Calculated properties

Q: What does ωB97M-V//ωB97X-D3(BJ) give for dissociative electron attachment to gas-phase ClNO yielding NCl⁻ + O (remark: not checked against measurements)?
A: The thermochemical threshold energy at 0 K is 4.59 eV.

Q: What does B2GP-PLYP-D3(BJ)//ωB97X-D3(BJ) give for the gas-phase dissociative ionization e⁻ + n-C4F9 → 1-C4F8 + F⁺ + 2 e⁻ (parent molecule: nonafluorobutyl radical) (remark: not checked against measurements)?
A: The thermochemical threshold energy at 0 K is 19.76 eV.

Q: What does r2SCAN-D4//ωB97X-D3(BJ) give for the gas-phase dissociative ionization e⁻ + GaCl(OH)2 → Ga(OH)2⁺ + Cl + 2 e⁻ (remark: not checked against measurements)?
A: The thermochemical threshold energy at 0 K is 12.12 eV.

Q: What does PBE0-D3(BJ)//ωB97X-D3(BJ) give for the gas-phase dissociative ionization e⁻ + ZnMe(OiPr) → Zn(OiPr)⁺ + CH3 + 2 e⁻ (remark: not checked against measurements)?
A: The thermochemical threshold energy at 0 K is 11.15 eV.

Task: estimate the B2GP-PLYP-D3(BJ)//ωB97X-D3(BJ) result for the electron-attachment-induced cleavage of vapor-phase TaH2F2 into neutral TaH2F and the atomic fluorine anion (remark: not checked against measurements).
Answer: thermochemical threshold energy at 0 K 3.33 eV

Q: What does B2GP-PLYP-D3(BJ)//ωB97X-D3(BJ) give for Te⁻ production from gas-phase TeO by electron attachment with O atom loss (remark: not checked against measurements)?
A: The thermochemical threshold energy at 0 K is 1.88 eV.

Task: estimate the B2GP-PLYP-D3(BJ)//ωB97X-D3(BJ) result for dissociative electron attachment to gas-phase (SiH3)2O yielding SiH2(OSiH3)⁻ + H (remark: not checked against measurements).
Answer: thermochemical threshold energy at 0 K 2.52 eV

Q: What does B2GP-PLYP-D3(BJ)//ωB97X-D3(BJ) give for the gas-phase dissociative ionization e⁻ + SnH(OMe)2 → Sn(OMe)2⁺ (rearranged) + H + 2 e⁻ (remark: not checked against measurements)?
A: The thermochemical threshold energy at 0 K is 9.11 eV.

Q: What does B2GP-PLYP-D3(BJ)//ωB97X-D3(BJ) give for the gas-phase dissociative electron attachment e⁻ + IrCp(py) → Ir(py) + Cp⁻ (py: pyridine) (remark: not checked against measurements; spin-contaminated)?
A: The thermochemical threshold energy at 0 K is 3.60 eV.

Task: estimate the PBE0-D3(BJ)//ωB97X-D3(BJ) result for the gas-phase dissociative electron attachment e⁻ + RuEt(CO) → Ru(CO)⁻ + C2H5 (remark: not checked against measurements).
Answer: thermochemical threshold energy at 0 K 1.35 eV

Q: What does r2SCAN-D4//ωB97X-D3(BJ) give for the gas-phase dissociative electron attachment e⁻ + AlMe2(NSi2H6) → AlMe(NSi2H6) + CH3⁻ (remark: not checked against measurements)?
A: The thermochemical threshold energy at 0 K is 3.40 eV.

Task: estimate the CCSD(T)//ωB97X-D3(BJ) result for the electron-attachment-induced cleavage of vapor-phase TiCl3Br into neutral TiCl2Br and the atomic chlorine anion (remark: not checked against measurements; some of this molecule's thresholds have a large triples correction).
Answer: thermochemical threshold energy at 0 K 0.46 eV